Computed values

alpha-Al2O3 in R-3c, C on O's site, charge -1, spin 1/2, about C2 symmetry, nucleus: Al with 6 O at 1.86 to 1.96 Å, 4.67 Å from the atom with the most spin, mean of 2 alike
functional: PBEsol on HSE06 geometries
²⁷Al CQ: 1.58 MHz
spin-up minus spin-down electron count in the atom's Voronoi cell: 0.004 electrons